| compound | symmetry | system | method | remark | result |
|---|---|---|---|---|---|
| hydroxylated m-HfO₂(-111) with 2.3 terminal and 2.3 bridging OH groups per nm² | - | band of the antisymmetric Hf-O stretch of O bonded to three Hf (mixed with the skeletal bend at Hf bonded to seven O; one mode per cell) at the reacting site after the step O-H* + HfI4 → O-HfI3* + HI, 1.3 nm² cell | rev-vdW-DF2 | such values missed their lab check in r2SCAN+rVV10; the product may have lower forms | harmonic wavenumber 655 cm-1 |
| alpha-quartz SiO2 | P3221 | B on Si's site next to interstitial Li, charge 0, C1 but nearly C2 symmetry, local vibrational mode: the 2nd highest of 4, mostly of atoms other than the defect's B, in a phonon gap | r²SCAN | its lab check passed, but had no case like this | harmonic wavenumber 961 cm-1 |
| β-Si₃N₄(0001) with surface densities of 6.0 nm⁻² for NH₂ and 6.0 nm⁻² for NH | - | band of the symmetric N-C stretch of CH3 bonded to N (mixed with the rock of CH3 bonded to N; 3 modes per cell) at the reacting site after the step N-H* + Hf(NMe2)4 → N-Hf(NMe2)3* + HNMe2, 1.5 nm² cell | GGA-PBEsol | such values missed their lab check in r2SCAN+rVV10; the product may have lower forms | harmonic wavenumber (intensity-weighted mean) 966 cm-1 |
| 4H-silicon carbide | - | Cᵢ-Ga(Si), 4H polytype, charge +1, Cs symmetry, local vibrational mode: the only one, mainly a stretch of C-C | r²SCAN | - | harmonic wavenumber 1852 cm-1; harmonic wavenumber (¹³C in place of ¹²C at the defect's C) 1815 cm-1; harmonic wavenumber (¹³C in place of ¹²C at a C 1.25 Å from the defect's C) 1817 cm-1 |
| amorphous Al2O3 with 7.2 OH per nm² | - | band of the Al-O stretch of OH bonded to Al (mixed with the bend of OH bonded to Al; the 3rd highest in wavenumber of 3 such; one mode per cell), 1.1 nm² cell | rev-vdW-DF2 | such values missed their lab check in r2SCAN+rVV10; one small patch, and a learned potential made the glass; less sure, as it couples to atoms that were held | harmonic wavenumber 656 cm-1 |
| diamond cubic Si | Fd-3m | C on Si's site next to interstitial Cl, charge -1, Cs but nearly C3v symmetry, local vibrational mode: the 3rd highest of 3, mainly a stretch of Si-Cl | HSE06 at r2SCAN's lattice | - | harmonic wavenumber (64-site cell, one k-point) 575 cm-1 |
| IGZO | P2/m, No. 10 | Oᵢ defect, Ga and Zn ordered in rows, charge 0, C1 but nearly Cs symmetry, local vibrational mode: the only one, mainly a stretch of O-O | r²SCAN | its lab check passed, but had no case like this | harmonic wavenumber 993 cm-1; harmonic wavenumber (¹⁸O in place of ¹⁶O at the defect's O) 967 cm-1; harmonic wavenumber (¹⁸O in place of ¹⁶O at an O 1.45 Å from the defect's O) 963 cm-1 |
| gaseous RhClBr2 | - | name: dibromochlororhodium | ωB97X-D3(BJ) | a ground state's spin is unsure | harmonic wavenumber (mode 1 of 6 in ascending order) 73 cm-1; harmonic wavenumber (mode 2 of 6 in ascending order) 83 cm-1; harmonic wavenumber (mode 3 of 6 in ascending order) 90 cm-1; harmonic wavenumber (mode 4 of 6 in ascending order) 306 cm-1; harmonic wavenumber (mode 5 of 6 in ascending order) 323 cm-1; harmonic wavenumber (mode 6 of 6 in ascending order) 438 cm-1 |
| bare Ge(001)-2×1 | - | band of the rock of SiH2 bonded to Ge and Si (mixed with the rock of SiH3 bonded to Si; one mode per cell) at the reacting site after the step Si2H6(g) → Si2H5* + H* (at neighbouring atoms of two dimers in one row (bare Ge and bare Ge)), 2.6 nm² cell | GGA-PBEsol | the product may have lower forms | harmonic wavenumber 315 cm-1 |
| gaseous WF2Cl⁻ | - | triplet, anion of: chlorodifluorotungsten | ωB97X-D3(BJ) | - | harmonic wavenumber (mode 1 of 6 in ascending order) 88 cm-1; harmonic wavenumber (mode 2 of 6 in ascending order) 117 cm-1; harmonic wavenumber (mode 3 of 6 in ascending order) 131 cm-1; harmonic wavenumber (mode 4 of 6 in ascending order) 358 cm-1; harmonic wavenumber (mode 5 of 6 in ascending order) 612 cm-1; harmonic wavenumber (mode 6 of 6 in ascending order) 617 cm-1 |
| AlN(10-10) passivated with one NH₂ group on every outermost Al and one H atom on every outermost N | - | band of the antisymmetric N-C stretch of CH3 bonded to N (mixed with the skeletal bend at Hf bonded to five N; 2 modes per cell) at the reacting site after the step N-H* + Hf(NMe2)4 → N-Hf(NMe2)3* + HNMe2, 0.9 nm² cell | GGA-PBEsol | the product may have lower forms | harmonic wavenumber (intensity-weighted mean) 1175 cm-1 |
| zinc-blende InP | F-43m | C on P's site, charge -1, Td symmetry, local vibrational mode: the only one, 3-fold degenerate | PBEsol at r2SCAN's lattice | - | harmonic wavenumber (64-site cell, one k-point) 512 cm-1 |
| 2H-MoS2 | P63/mmc | interstitial H, 2H polytype, at the measured lattice, charge 0, Cs symmetry, local vibrational mode: the 3rd highest of 3, a bend or wag of H across its bond to S | GGA-PBEsol | - | harmonic wavenumber 435 cm-1 |
| gaseous HfClBr⁺ | - | doublet, cation of: bromochlorohafnium | ωB97X-D3(BJ) | - | harmonic wavenumber (mode 1 of 3 in ascending order) 85 cm-1; harmonic wavenumber (mode 2 of 3 in ascending order) 315 cm-1; harmonic wavenumber (mode 3 of 3 in ascending order) 453 cm-1 |
| gaseous As(O)H2⁻ | - | singlet, anion of: dihydridooxoarsenic | ωB97X-D3(BJ) | - | harmonic wavenumber (mode 1 of 6 in ascending order) 781 cm-1; harmonic wavenumber (mode 2 of 6 in ascending order) 814 cm-1; harmonic wavenumber (mode 3 of 6 in ascending order) 849 cm-1; harmonic wavenumber (mode 4 of 6 in ascending order) 991 cm-1; harmonic wavenumber (mode 5 of 6 in ascending order) 1862 cm-1; harmonic wavenumber (mode 6 of 6 in ascending order) 1884 cm-1 |
| zinc-blende Si₀.₅Ge₀.₅ | - | Oᵢ-Fᵢ, an ordered alloy, charge -1, Cs symmetry, local vibrational mode: the 7th highest of 7 found about its light atoms, in a phonon gap | r²SCAN | its lab check passed, but had no case like this; the defect has a further local mode, which wasn't calculated | harmonic wavenumber 252 cm-1; harmonic wavenumber (¹⁸O in place of ¹⁶O at the defect's O) 252 cm-1 |
| gallium arsenide | - | C(As)-As(Ga), charge -1, C3v symmetry, local vibrational mode: the 2nd highest of 2 | PBEsol at r2SCAN's lattice | the cell may be too small | harmonic wavenumber (64-site cell, one k-point) 439 cm-1 |
| monoclinic zirconia | - | Hᵢ-Nb(Zr), charge -1, C1 symmetry, local vibrational mode: the 3rd highest of 3 | PBEsol at r2SCAN's lattice | - | harmonic wavenumber 924 cm-1 |
| gaseous NbBr3⁺ | - | doublet, cation of: niobium tribromide | ωB97X-D3(BJ) | - | harmonic wavenumber (mode 1 of 6 in ascending order) 33 cm-1; harmonic wavenumber (mode 2 of 6 in ascending order) 70 cm-1; harmonic wavenumber (mode 3 of 6 in ascending order) 71 cm-1; harmonic wavenumber (mode 4 of 6 in ascending order) 286 cm-1; harmonic wavenumber (mode 5 of 6 in ascending order) 400 cm-1; harmonic wavenumber (mode 6 of 6 in ascending order) 400 cm-1 |
| gaseous TaOCl⁻ | - | doublet, anion of: chlorooxotantalum | ωB97X-D3(BJ) | - | harmonic wavenumber (mode 1 of 3 in ascending order) 103 cm-1; harmonic wavenumber (mode 2 of 3 in ascending order) 312 cm-1; harmonic wavenumber (mode 3 of 3 in ascending order) 967 cm-1 |
| clean Si0.25Ge0.75(001)-2×1 | - | band of the Si-Si stretch of SiH2 bonded to two Si (mixed with the Si-Si stretch of SiH3 bonded to Si; motion of the slab's own bonds; one mode per cell) at the reacting site after the step Si2H6(g) → Si2H5* + H* (at the two atoms of one dimer (bare Si and bare Si)), 2.5 nm² cell | rev-vdW-DF2 | the product may have lower forms | harmonic wavenumber 453 cm-1 |
| bare (0001)-oriented Co | - | band of the in-plane vibration of H bonded to three Co (the higher in wavenumber of 2 such; one mode per cell) at the reacting site after the step EtSH → SEt* + H* (EtSH dissociates at a bond to H), 0.8 nm² cell | rev-vdW-DF2 | such values missed their lab check in r2SCAN+rVV10; the product may have lower forms | harmonic wavenumber 885 cm-1 |
| HfZrO4 | Pc | Sc on Hf's site next to interstitial H, polar orthorhombic phase, Hf and Zr in alternate (001) planes, charge -2, C1 symmetry, local vibrational mode: the 2nd highest of 3 | PBEsol at r2SCAN's lattice | - | harmonic wavenumber 1288 cm-1 |
| gaseous MoCl(OH)⁻ | - | sextet, anion of: chloro(hydroxo)molybdenum | ωB97X-D3(BJ) | - | harmonic wavenumber (mode 1 of 6 in ascending order) 80 cm-1; harmonic wavenumber (mode 2 of 6 in ascending order) 92 cm-1; harmonic wavenumber (mode 3 of 6 in ascending order) 277 cm-1; harmonic wavenumber (mode 4 of 6 in ascending order) 493 cm-1; harmonic wavenumber (mode 5 of 6 in ascending order) 571 cm-1; harmonic wavenumber (mode 6 of 6 in ascending order) 3889 cm-1 |